Calculated properties

According to transition-state theory on HSE06-D3(BJ)//r²SCAN+rVV10, (cyclopentadienyl)tris(dimethylamido)hafnium adsorbed on a full inhibitor layer of aniline (bound by aniline + OH* → C6H6N* + H2O; 4.2 per nm²), less one molecule per cell, on OH-terminated amorphous HfO₂ (6.7 OH nm⁻²) (1.19 nm² cell, gas at 10 Pa) (remark: not checked against measurements; one patch of a glass that a learned potential made; with estimated vibrations) has a log10(θ) at adsorption-desorption equilibrium for the intact molecule, 250 °C, reactions ignored of -7.5.
According to transition-state theory on optB88-vdW//r²SCAN+rVV10, H2O adsorbed on a full inhibitor layer of acetic acid (bound by AcOH + OH* → C2H3O2* + H2O; 5.4 per nm²) on amorphous Al2O3 with 7.2 OH per nm² (1.11 nm² cell, gas at 10 Pa) (remark: r2SCAN+rVV10 missed its lab check on layers' densities and losses; one patch of a glass that a learned potential made; the slab has a lower form) has a log10(θ) at adsorption-desorption equilibrium for the intact molecule, 250 °C, reactions ignored of -4.1.
According to transition-state theory on rev-vdW-DF2//r²SCAN+rVV10, (2,4-dimethylpentadienyl)(ethylcyclopentadienyl)ruthenium adsorbed on a full inhibitor layer of butylphosphonic acid (bound by BuPO3H2 + OH* → PC4H10O3* + H2O; 3.4 per nm²) on amorphous SiO2 with 4.1 OH per nm² (1.45 nm² cell, gas at 10 Pa) (remark: not checked against measurements; one patch of a glass that a learned potential made; the slab has a lower form; with estimated vibrations) has a log10(θ) at adsorption-desorption equilibrium for the intact molecule, 250 °C, reactions ignored of -8.9.
According to transition-state theory on optB88-vdW//r²SCAN+rVV10, tetrakis(dimethylamido)hafnium adsorbed on a full inhibitor layer of pyridine (bound by pyridine → pyridine*; 2.5 per nm²), less one molecule per cell, on bare Ru(0001) (1.57 nm² cell, gas at 10 Pa) (remark: not checked against measurements; with estimated vibrations) has a log10(θ) at adsorption-desorption equilibrium for the intact molecule, 250 °C, reactions ignored of -3.9.
According to transition-state theory on optB88-vdW//r²SCAN+rVV10, H2 adsorbed on a full inhibitor layer of hexafluoroacetylacetone (enol) (bound by Hhfac + NH2* → C5HO2F6* + NH3; 1.7 per nm²) on amorphous Si₃N₄ with surface densities of 4.3 NH₂ and 4.3 NH per nm² (1.16 nm² cell, gas at 10 Pa) (remark: r2SCAN+rVV10 missed its lab check on layers' densities and losses; one patch of a glass that a learned potential made; the slab has a lower form) has a log10(θ) at adsorption-desorption equilibrium for the intact molecule, 250 °C, reactions ignored of -6.8.
At the transition-state theory on optB88-vdW//r²SCAN+rVV10 level, (dimethylamino)dimethyl(3,3,3-trifluoropropyl)silane adsorbed on bare copper(111) (0.88 nm² cell, gas at 10 Pa) (remark: not checked against measurements; crowded by its periodic images) shows a log10(θ) at adsorption-desorption equilibrium for the intact molecule, 250 °C, reactions ignored of -5.9.
At the transition-state theory on r²SCAN+rVV10 level, bis(acetylacetonato)dioxomolybdenum adsorbed on OH-terminated amorphous TiO₂ (4.1 OH nm⁻²) (1.46 nm² cell, gas at 10 Pa) (remark: not checked against measurements; a lower, reacted state exists; one patch of a glass that a learned potential made) shows a log10(θ) at adsorption-desorption equilibrium for the intact molecule, 250 °C, reactions ignored of -0.4.
At the transition-state theory on optB88-vdW//r²SCAN+rVV10 level, (2,4-dimethylpentadienyl)(ethylcyclopentadienyl)ruthenium adsorbed on a full inhibitor layer of bis(dimethylamino)dimethylsilane (bound by SiMe2(NMe2)2 → SiC4H12N* + C2H6N*; 1.1 per nm²) on bare TiN(100) (1.78 nm² cell, gas at 10 Pa) (remark: not checked against measurements; its electronic state is in doubt; with estimated vibrations) shows a log10(θ) at adsorption-desorption equilibrium for the intact molecule, 250 °C, reactions ignored of -7.4.
At the transition-state theory on r²SCAN+rVV10 level, HfI4 adsorbed on a full inhibitor layer of ethanol (bound by EtOH → C2H5O* + ½ H2; 6.7 per nm²), less one molecule per cell, on bare W(110) (1.48 nm² cell, gas at 10 Pa) (remark: not checked against measurements; the reference layer relaxed to a lower form; with estimated vibrations) shows a log10(θ) at adsorption-desorption equilibrium for the intact molecule, 250 °C, reactions ignored of -9.5.
According to transition-state theory on HSE06-D3(BJ)//r²SCAN+rVV10, H2O adsorbed on a full inhibitor layer of (dimethylamino)trimethylsilane (bound by SiMe3(NMe2) + H* → SiC3H9* + C2H7N; 2.8 per nm²) on Cu₂O(100) model of the Cu native oxide, with 5.6 bridging OH sites per nm² (1.43 nm² cell, gas at 10 Pa) (remark: r2SCAN+rVV10 missed its lab check on layers' densities and losses) has a log10(θ) at adsorption-desorption equilibrium for the intact molecule, 250 °C, reactions ignored of -12.0.
According to transition-state theory on HSE06-D3(BJ)//r²SCAN+rVV10, dicarbonyl(cyclopentadienyl)(ethyl)ruthenium adsorbed on Si(100)-(2×1):H with one H per dimer atom (1.18 nm² cell, gas at 10 Pa) (remark: not checked against measurements) has a log10(θ) at adsorption-desorption equilibrium for the intact molecule, 250 °C, reactions ignored of -8.3.
At the transition-state theory on rev-vdW-DF2//r²SCAN+rVV10 level, MoOCl4 adsorbed on a full inhibitor layer of 3-hexyne (bound by hexyne → C6H9* + ½ H2; 3.3 per nm²), less one molecule per cell, on bare Mo(110) (1.54 nm² cell, gas at 10 Pa) (remark: not checked against measurements; with estimated vibrations) shows a log10(θ) at adsorption-desorption equilibrium for the intact molecule, 400 °C, reactions ignored of 0.0.
At the transition-state theory on optB88-vdW//r²SCAN+rVV10 level, aniline adsorbed on bare WC(0001), ending in W (0.88 nm² cell, gas at 10 Pa) (remark: not checked against measurements) shows a log10(θ) at adsorption-desorption equilibrium for the intact molecule, 250 °C, reactions ignored of 0.0.
At the transition-state theory on HSE06-D3(BJ)//r²SCAN+rVV10 level, tricarbonyl(1,3-cyclohexadiene)ruthenium adsorbed on AlN(0001) with 75% of the surface Al atoms bearing NH₂ and 25% bearing NH₃ (1.00 nm² cell, gas at 10 Pa) (remark: not checked against measurements; the polar slab has an unscreened field) shows a log10(θ) at adsorption-desorption equilibrium for the intact molecule, 250 °C, reactions ignored of -8.6.